First-principles data

When the reaction HCOOH* → COOH* + H* on Mo(110) precovered with 1.7 PhEt per nm² (1.75 nm² cell, PhEt: ethylbenzene) is calculated with r²SCAN+rVV10//rev-vdW-DF2 (remark: the same calculation in rev-vdW-DF2 missed its lab check on clean surfaces' barriers; the barrier may be too high, as the path starts above the reactants' lowest state; the search may have missed a lower arrangement of the layer; the clean surface's cell may differ in width), the energy of the transition state less that on the clean surface, both relative to the gas is -0.01 eV.